We ran PBE0-D3(BJ)/SMD//B3LYP-D4 with 12 explicit outer waters on the aqueous equilibrium [FeCl2(H2O)4]⁺ + Cl⁻ ⇌ [FeCl3(H2O)3] + H2O (remark: the same calculation in ωB97M-V/SMD missed its lab check; the method's mean absolute error on like measurements is 2.2 log units) and found that its log K for binding at 25 °C is 2.1.

When nitrogen vacancy near the Si4O5N2/Si(001) interface (0.1 Å from interface 2 in a-Si4O5N2, coordinated by 3 Si) is calculated with hybrid DFT (HSE06) (remark: one site in one model; the defect moves or rebonds away from this site), the net magnetic moment (spin only) in charge state +1 is 0.00 μB and the closest Si–Si distance across the vacancy at charge +1 is 3.08 Å.

We ran DD-r2SCAN on interstitial C in beta-Si3N4 [P63/m] (in its lowest form at each charge) (remark: not checked against measurements) and found that its lowest principal value of the force dipole tensor at defect charge q = -2, Fermi level at the top of the valence band (positive when it dilates the crystal) is -2.4 eV, its middle of the three eigenvalues of the elastic dipole P, charge state q = -2, Fermi level pinned at the VBM, P > 0 for expansion is 20.2 eV and its largest principal value of the elastic dipole tensor in charge state -2 with the Fermi level at the VBM (positive for lattice expansion) is 21.7 eV.

When the reaction Si-Si + HF → Si-F + H-Si of one molecule with one Si-Si bond in hydrogenated amorphous silicon carbide (SiC:H) with 42% H (modelled as Si40C44H60) (at one 2.47 Å bond picked for a low transition state, with the attacked Si bonded to 3 C and 1 Si, and the leaving Si to 3 C and 1 Si at angles of 101°, 110° and 119° to the bond) is calculated with r2SCAN on r2SCAN+rVV10 geometries (remark: barely checked against measurements; the glass is a bond-switching model; other bonds change too; probably about 0.2 eV too low, to judge by coupled cluster on molecules), the transition-state energy relative to the gas-phase molecule and pristine glass is 1.03 eV and the activation energy relative to the molecule's lowest-energy state next to the bond is 0.68 eV.

When F substituting for one Ir atom 4.6 Å beneath the stepped Ir(211) surface is calculated with RPBE on rescaled rev-vdW-DF2 geometries (remark: the same calculation in rev-vdW-DF2 missed its lab check on pure metals), the formation energy of substitutional F on the Ir site relative to HF(g) − 1/2 H2(g) and Ir(s) is 4.66 eV.

When SOCl2 adsorbed on the clean anatase TiO2(101) surface (intact molecule, surface coverage 0.86 nm^-2) is calculated with RPBE-D3//r2SCAN+rVV10 (remark: not checked against measurements), the ΔE_ads (negative means binding) is -0.53 eV.

We ran RPBE on r2SCAN geometries on the point defect Si(i) in tantalum nitride [#187] (remark: not checked against measurements; it pushes an atom of N off its site) and found that its solution energy of Si relative to bulk Si is 8.17 eV.

When zirconium monosilicide [#63] (0.2 at.% Zr-rich) is calculated with r2SCAN + transition-state theory with r2SCAN vibrations (remark: this method missed its lab check on diffusion in compounds; a lower path may exist), the activation energy for net-transport (non-tracer) diffusion of Si along the c axis at 300 °C is 1.15 eV, the base-10 logarithm of the net-transport diffusion coefficient of silicon along [001], as distinct from its tracer value, in cm²/s at 100 °C is -18.9, the base-10 logarithm of the net-transport diffusion coefficient of silicon along [001], as distinct from its tracer value, in cm²/s at 300 °C is -13.5, the base-10 logarithm of the net-transport diffusion coefficient of silicon along [001], as distinct from its tracer value, in cm²/s at 400 °C is -12.0, the c-axis diffusion prefactor D0 for net mass transport of Si (non-tracer) is 0.0004 cm²/s and the activation volume of the non-tracer, net-transport diffusivity of Si in the [001] direction is 0.43 atomic volumes.

We ran r2SCAN + defect scattering theory on the point defect Co(Al) in Mo3Al [#223] (remark: not checked against measurements; the functionals differ widely) and found that its specific residual resistivity (dilute limit) is 23.7 μΩ cm per at.%.

When the reaction Ni(CH2CHCH2)2(g) + 2 SiH4(g) → NiSi2(s) + 2 CH3CHCH2(g) + 3 H2(g) is calculated with CCSD(T) with measured sublimation enthalpies and rev-vdW-DF2's formation energy of the solid, the reaction enthalpy ΔH at T = 298 K is -3.02 eV.

We ran scalar-relativistic MP2 on an isolated pair of neutral Mo and La atoms (lowest electronic state found, head-on collision, by centre-of-mass energy) (remark: not checked against measurements) and found that its turning-point distance for a collision energy of 30 eV is 1.449 Å, its turning-point distance for a collision energy of 100 eV is 1.208 Å, its turning-point distance for a collision energy of 1000 eV is 0.712 Å and its turning-point distance for a collision energy of 3000 eV is 0.514 Å.

When gaseous AsH (name: arsenic monohydride) is calculated with ωB97M-V//ωB97X-D3(BJ) (remark: not checked against measurements), the IP_vert is 9.43 eV, the VEA is 1.04 eV, the AEA is 1.05 eV and the vertical detachment energy of the anion is 1.04 eV.

We ran ωB97M-V//r2SCAN+rVV10 on the reaction SiH2Cl2(g) → SiH2Cl* + Cl* (dissociative adsorption; SiH2Cl goes to the Ge atom and Cl to the Si atom) at the two atoms of one dimer (bare Si and bare Ge) on otherwise H-covered Si0.75Ge0.25(001)-2×1, strained to the lattice of Si (−1.0%) (2.36 nm² cell) (remark: r2SCAN+rVV10 missed its lab check on barriers; a barrierless path may exist; one random arrangement of the alloy) and found that its Ea from the adsorbed state is 0.23 eV, its transition-state energy relative to the separated reactants is -0.33 eV, its reverse reaction barrier is 1.94 eV and its overall energy barrier (largest rise from any state to a later one) is 0.23 eV.

When a surface Si atom (bonded to 3 Co and Si, and to Cl and Ti of the adsorbate; level with the adsorbate-free surface's top heavy atom) beside reacted TiCl4 (split into Cl3Ti (on Co and Si) and Cl (on Co and Si)) on bare CoSi2(111), ending in a Si-Co-Si trilayer (coverage 0.91 per nm²) is calculated with RPBE ΔSCF on r2SCAN+rVV10 geometries (remark: its lab check passed, but had no case like this; other products may be lower), the BE(Si 2p3/2) relative to the Fermi edge with single-line experimental calibration is 99.68 eV and the XPS chemical shift of Si 2p3/2 from the substrate component is 0.18 eV.

When the reaction Cl* + H* → HCl(g) (recombinative desorption) at neighbouring atoms of two dimers in one row (Ge-Cl and Ge-H) on otherwise H-covered Ge0.875Sn0.125(001)-2×1, strained to the lattice of Ge (−1.9%) (2.56 nm² cell) is calculated with transition-state theory on r2SCAN+rVV10 (remark: this method missed its lab check on barriers; one random arrangement of the alloy; the products lie above the transition state; the saddle may be that of another motion), the log10[k(300 °C)/s⁻¹] is -4.4, the log10[k(400 °C)/s⁻¹] is -1.8 and the log10[k(500 °C)/s⁻¹] is 0.2.

When N on O's site in amorphous In-Zn oxide (In:Zn = 2:1) (at an O site originally bonded to Zn at 1.98 Å, In at 2.12 Å, In at 2.12 Å, In at 2.59 Å) is calculated with hybrid DFT (HSE06) (remark: a learned potential made the glass; not checked against measurements, and a related check on crystals missed; the RPA puts such levels lower in energy; one site in one model), the (1+/1-) transition level below the conduction band is 0.51 eV.